First-principles data

Formula; Case; Functional; Remark; Activation free energy at 25 °C (largest rise from the reactants or any earlier minimum) [kJ mol⁻¹]; Common logarithm of the transition-state theory (TST) rate per bond per second with 1 molar pre-associated etchant at 25 °C
aqueous PAA/HF oxidation of the edge SiHF-Si bond on an H-terminated Si10 cage representing Si(100); 3 further explicit waters, etchant at 1 mol/L, its parts already together, multistep oxidation; PBE0-D3(BJ)/SMD//B3LYP-D4; this method missed its lab check; 65.6; 1.3